Computed values

the aqueous reaction H3PO4 + Se(GeH3)(GeH2OH) → P(O)(OH)2(OGeH2OH) + SeH(GeH3), undissociated molecules at 1 mol/L in pure water, no explicit solvent by PBE0-D3(BJ)/SMD//B3LYP-D4 (remark: checked against only a few measurements) → reaction free energy at 25 °C 17.9 kJ mol⁻¹
the aqueous reaction H2O + Si(OH)3(SbH2) → Si(OH)4 + SbH3, undissociated molecules at 1 mol/L in pure water, no explicit solvent by DLPNO-CCSD(T)/CBS//B3LYP-D4 plus ωB97M-V/SMD solvation (remark: checked against only a few measurements) → reaction free energy at 25 °C -93.6 kJ mol⁻¹
conversion of HBr and AlCl2(AsH2)(H2O) to AsH3 and AlBrCl2(H2O) in an aqueous medium, non-ionized species at 1 mol·L⁻¹ in pure water, solvent not modeled explicitly by PBE0-D3(BJ)/SMD//B3LYP-D4 (remark: checked against only a few measurements) → reaction free energy at 25 °C -98.9 kJ mol⁻¹
the aqueous reaction Si(NH2)2(OSiH3)(NHSiH3) + H2O2 → SiH3(NH2) + Si(NH2)2(OOH)(OSiH3), undissociated molecules at 1 mol/L in pure water, no explicit solvent by ωB97M-V/C-PCM//B3LYP-D4 (remark: checked against only a few measurements) → reaction free energy at 25 °C -23.7 kJ mol⁻¹
aqueous reaction between Si(NH2)3(NHSi(OH)3) and H2O yielding Si(NH2)4 plus Si(OH)4, non-ionized species at 1 mol·L⁻¹ in pure water, solvent not modeled explicitly by ωB97M-V/SMD//B3LYP-D4 (remark: checked against only a few measurements) → reaction free energy at 25 °C -32.6 kJ mol⁻¹, E_el(products) − E_el(reactants) -9.2 kJ mol⁻¹
aqueous reaction Si(OH)3(OC(O)(CH3)) + H3PO4 → CH3COOH + Si(OH)3(OP(O)(OH)2), non-ionized species at 1 mol·L⁻¹ in pure water, solvent not modeled explicitly by LC-ωPBE-D3(BJ)/SMD//B3LYP-D4 (remark: checked against only a few measurements) → reaction free energy at 25 °C -18.5 kJ mol⁻¹
conversion of HOCl and SiH(OH)2(SiH3) to HCl and Si(OH)3(SiH3) in an aqueous medium, non-ionized species at 1 mol·L⁻¹ in pure water, solvent not modeled explicitly by ωB97M-V/SMD//B3LYP-D4 (remark: checked against only a few measurements) → reaction free energy at 25 °C -363.8 kJ mol⁻¹, E_el(products) − E_el(reactants) -371.9 kJ mol⁻¹
conversion of S(O)2(OH)(OOH) and Ge(OH)(SiH3)3 to H2SO4 and Ge(OH)(SiH3)2(OSiH3) in an aqueous medium, non-ionized species at 1 mol·L⁻¹ in pure water, solvent not modeled explicitly by DLPNO-CCSD(T)/CBS//B3LYP-D4 plus ωB97M-V/SMD solvation (remark: checked against only a few measurements) → reaction free energy at 25 °C -466.7 kJ mol⁻¹
conversion of Br2 and Al(OH)2(PH2)(H2O) to PH2Br and AlBr(OH)2(H2O) in an aqueous medium, non-ionized species at 1 mol·L⁻¹ in pure water, solvent not modeled explicitly by LC-ωPBE-D3(BJ)/SMD//B3LYP-D4 (remark: checked against only a few measurements) → reaction free energy at 25 °C -243.6 kJ mol⁻¹
conversion of SiH(CH3)3 and H2O to Si(OH)(CH3)3 and H2 in an aqueous medium, non-ionized species at 1 mol·L⁻¹ in pure water, solvent not modeled explicitly by ωB97M-V/C-PCM//B3LYP-D4 (remark: checked against only a few measurements) → reaction free energy at 25 °C -85.0 kJ mol⁻¹
the aqueous reaction HCl + Cd(OH)(SeH)(H2O)2 → CdCl(OH)(H2O)2 + SeH2, undissociated molecules at 1 mol/L in pure water, no explicit solvent by r2SCAN-D4/SMD//B3LYP-D4 (remark: checked against only a few measurements) → reaction free energy at 25 °C -26.6 kJ mol⁻¹
reaction HF + Sc(OH)2(NHScCl2(H2O))(H2O) → Sc(OH)2(NH2)(H2O) + ScFCl2(H2O) in water, non-ionized species at 1 mol·L⁻¹ in pure water, solvent not modeled explicitly by r2SCAN-D4/SMD//B3LYP-D4 (remark: checked against only a few measurements; the continuum hydrates HF too weakly) → reaction free energy at 25 °C -103.1 kJ mol⁻¹
aqueous reaction H3PO4 + Al(OH)2(NHAlF(OH)(H2O))(H2O) → P(O)(OH)2(OAlF(OH)(H2O)) + Al(OH)2(NH2)(H2O), non-ionized species at 1 mol·L⁻¹ in pure water, solvent not modeled explicitly by LC-ωPBE-D3(BJ)/SMD//B3LYP-D4 (remark: checked against only a few measurements) → reaction free energy at 25 °C -67.0 kJ mol⁻¹
the aqueous reaction SiH2(NH2)(SiH3) + H2O → SiH2(OH)(NH2) + SiH4, undissociated molecules at 1 mol/L in pure water, no explicit solvent by ωB97M-V/C-PCM//B3LYP-D4 (remark: checked against only a few measurements) → reaction free energy at 25 °C -120.3 kJ mol⁻¹
the aqueous reaction S(O)2(OH)(OOH) + Ge(OH)3(SiH3) → H2SO4 + Ge(OH)3(OSiH3), undissociated molecules at 1 mol/L in pure water, no explicit solvent by ωB97M-V/C-PCM//B3LYP-D4 (remark: checked against only a few measurements) → reaction free energy at 25 °C -469.0 kJ mol⁻¹
conversion of HF and HfF3(NH2) to NH3 and HfF4 in an aqueous medium, non-ionized species at 1 mol·L⁻¹ in pure water, solvent not modeled explicitly by LC-ωPBE-D3(BJ)/SMD//B3LYP-D4 (remark: checked against only a few measurements; the continuum hydrates HF too weakly) → reaction free energy at 25 °C -116.7 kJ mol⁻¹